DFT results

At the r²SCAN+D3(BJ) level, K$_2$Na$_2$SnO$_4$ (C2/m, no. 12) shows a static permittivity of 7.9.

At the PBEsol level, Ca6Si2SO (C2/m) shows a hole mass (harmonic mean over directions) of 0.198 m_e, a shear modulus (Hill average) of 23.75 GPa, a Young's modulus (Hill average) of 61.73 GPa, a highest zone-centre vibration of the computed cell of 346.9 cm⁻¹, a Poisson's ratio (Hill average) of 0.299 and a longitudinal speed of sound in a polycrystal of 5.847 km/s.